Simulation summary

r²SCAN+rVV10 run on Rb2CrSe3 [#63] finished: average QTAIM charge of Rb = 0.80 e, average QTAIM charge of Cr = 1.23 e, average QTAIM charge of Se = -0.95 e
r2SCAN run on Sc2RhIrAl4 [#38] finished: DOS(E_F) = 0.58 per eV per atom
HSE06 run on KNd(NH2)4 [C2/c] (remark: 4f levels left out) finished: theoretical electronic band gap = 4.11 eV
r²SCAN+U run on MnOsSb2O6 [#14] finished: electron effective mass for density of states calculations = 3.0 mₑ, effective density of states in the conduction band at room temperature = 1.3e+20 cm⁻³, energy offset of the next same-spin conduction band = 0.00 eV, opposite-spin CB edge relative to the overall CB minimum = 1.39 eV, effective mass of a hole (m*_h) = 1.7 mₑ, density of states effective mass of holes = 1.9 mₑ
r²SCAN+rVV10 run on Ba3InN [#12] finished: mean Ba Bader volume = 31.8 Å^3, mean In Bader volume = 62.7 Å^3, mean N Bader volume = 18.0 Å^3
r2SCAN run on HfTa5C6 [C2/m] finished: ε″ (interband, 0.5 eV) = 54, ε″ (interband, 0.75 eV) = 17, ε″ (interband, 1 eV) = 11, ε″ (interband, 1.25 eV) = 12, ε″ (interband, 1.5 eV) = 10, ε″ (interband, 2 eV) = 6.9
r²SCAN+rVV10 shifted to the HSE06 gap run on RbZnSbBr6 [#149] finished: n_⊥c (λ = 589 nm) = 2.16, n (E ∥ c, λ = 589 nm) = 2.08
r2SCAN run on SrCu2GaF8 [#2] finished: elastic stiffness constant C44 = 21.0 GPa, elastic stiffness constant C55 = 21.9 GPa, elastic stiffness constant C66 = 34.6 GPa, elastic stiffness constant C14 = 4.8 GPa, elastic stiffness constant C15 = -9.7 GPa, elastic stiffness constant C16 = -9.4 GPa
r²SCAN+rVV10 run on NaLiThBr6 [#163] finished: main component V_zz of the EFG tensor at Br = -7.77 ×10²¹ V/m², EFG asymmetry parameter η at the Br site = 0.79, magnitude of e²qQ/h at the Br site = 58.0 MHz, max. NQR freq. (Br) = 31.9 MHz
r2SCAN run on La2Ir3AuSi4 [#115] finished: DOS(E_F) = 0.48 per eV per atom
HSE06 run on Ba2AlSnS5 [#36] finished: theoretical smallest valence-to-conduction band separation at the same k-point = 0.61 eV
r2SCAN run on BaSr2CaPt [#123] finished: orbital-resolved DOS at E_F for Ba 5d (eV⁻¹ per Ba atom) = 0.73, orbital-resolved DOS at E_F for Sr 4d (eV⁻¹ per Sr atom) = 0.52, orbital-resolved DOS at E_F for Ca 3d (eV⁻¹ per Ca atom) = 0.61, orbital-resolved DOS at E_F for Pt 5d (eV⁻¹ per Pt atom) = 0.054
r2SCAN run on InCr2S4 [#227] finished: In 5s orbital occupancy per atom = 1.1, occupied In 5s band center relative to the Fermi level = -7.50 eV, In 5p orbital occupancy per atom = 1.5, Cr 3d orbital occupancy per atom = 4.7, occupied Cr 3d band center relative to the Fermi level = -3.21 eV, S 3p orbital occupancy per atom = 4.7
r2SCAN run on sarabauite CaSb10O10S6 finished: first-neighbor distance r(Sb–O) = 1.97 angstrom, first-neighbor distance r(Sb–S) = 2.38 angstrom, first-neighbor distance r(Ca–O) = 2.42 angstrom
r2SCAN run on CaRhAs2 [#62] finished: ε″ (interband, 3 eV) = 13, ε″ (interband, 5 eV) = 6.7
r2SCAN run on Y8ZnIn3 [#186] finished: logarithmic derivative of the magnetic moment with respect to volume = 0.56, B = 55.2 GPa
r2SCAN run on TaCrNi14 [#123] finished: mean Ta Bader volume = 12.1 Å^3, mean Cr Bader volume = 9.7 Å^3, mean Ni Bader volume = 11.0 Å^3
r2SCAN run on Sc2ZrZnN [#123] finished: elastic stiffness constant C11 = 253 GPa, elastic stiffness constant C12 = 55.1 GPa, elastic stiffness constant C13 = 55.4 GPa, elastic stiffness constant C33 = 302 GPa, elastic stiffness constant C44 = 87.7 GPa, elastic stiffness constant C66 = 93.5 GPa
r2SCAN run on V2NiRh3 [#65] finished: magnitude of e²qQ/h at the Ni site = 4.53 MHz, max. NQR freq. (Ni) = 2.50 MHz
r2SCAN run on ordered Ba0.5Sr0.5Au5 [#47] finished: unscreened free-electron (Drude) plasma energy = 5.46 eV, minimum unscreened ħω_p over polarizations = 4.34 eV, lowest-energy plasmon = 21.47 eV, LSPR quality factor −ε′/ε″ (λ = 633 nm) = 0.41, total solar absorptance of an opaque surface = 34 %, visible transmittance T_vis at a film thickness of 10 nm = 43 %
r2SCAN run on K2EuNb6Cl18 [R-3] finished: first-neighbor distance r(Nb–Cl) = 2.46 angstrom, first-neighbor distance r(Eu–Cl) = 2.87 angstrom, first-neighbor distance r(K–Cl) = 3.34 angstrom
r2SCAN run on LuPt2Si [#62] finished: real part of the dielectric function at 633 nm = 7.6, dielectric loss factor ε″ at 633 nm wavelength = 20
r²SCAN+rVV10 run on La2Ga2Te [#166] finished: ε″ (interband, 0.5 eV) = 18, ε″ (interband, 0.75 eV) = 16, ε″ (interband, 1 eV) = 11, ε″ (interband, 1.25 eV) = 16, ε″ (interband, 1.5 eV) = 16, ε″ (interband, 2 eV) = 22
r²SCAN+rVV10 run on KSnAsTe3 [#11] finished: theoretical minimum direct band gap with spin-orbit coupling = 0.51 eV
r²SCAN+U+rVV10 run on FeGa2Cl6 [C2/c] finished: average QTAIM charge of Fe = 1.34 e, average QTAIM charge of Ga = 1.13 e, average QTAIM charge of Cl = -0.60 e
r2SCAN run on trisodium niobate [#12] finished: electron effective mass for density of states calculations = 5.1 mₑ, effective density of states in the conduction band at room temperature = 2.9e+20 cm⁻³, energy distance from the lowest conduction band to the next = 0.02 eV, effective mass of a hole (m*_h) = 13 mₑ, density of states effective mass of holes = 13 mₑ, effective density of states in the valence band at room temperature = 1.2e+21 cm⁻³
r2SCAN run on Co4ZnGa11 [P2/m] finished: real part of the dielectric function at 633 nm = 18, dielectric loss factor ε″ at 633 nm wavelength = 18
HSE06 run on CuAl2(SeO3)4 [#14] finished: theoretical smallest valence-to-conduction band separation at the same k-point = 4.03 eV
r2SCAN run on CrPd6Ga [#123] finished: modulus of rigidity (G) = 52.4 GPa, E-modulus = 143 GPa, Poisson's ratio = 0.36, theoretical density = 10.8 g/cc, B = 172 GPa, universal elastic anisotropy (A_U) = 1.5
r2SCAN run on Ti2PdZn3 [#69] finished: volume = 14.8 Å³ per atom
r2SCAN run on Na4(O2)F6 [#2] finished: volume = 13.2 Å³ per atom
r2SCAN run on ZrRhCuSn [#216] finished: CIE 1976 lightness = 75, redness (a*) = -2, CIELAB b* = 0.00, C* = 2